Calculated properties

crystal; symmetry; theory; remark; result
ZrCoGe; Pnma; r2SCAN; -; "largest atomic moment 1.20 μB; magnetisation 0.00 T; size of the spin polarisation at Fermi level 0.00 %; lead of parallel spins over the best other order -11 meV per magnetic atom"
Zn5Be4Fe3Si6O24; P1; r2SCAN+U; the magnetic order is undecided; "largest atomic moment 3.37 μB; magnetisation 0.10 T; lead of parallel spins over the best other order -1 meV per magnetic atom"
MnCo2Ni; Fm-3m; r2SCAN; -; "largest atomic moment 3.26 μB; magnetisation 1.94 T; size of the spin polarisation at Fermi level 70 %; lead of parallel spins over the best other order 132 meV per magnetic atom"
NiRhO3; R-3; r2SCAN+U; -; "largest atomic moment 1.55 μB; lead of parallel spins over the best other order 76 meV per magnetic atom"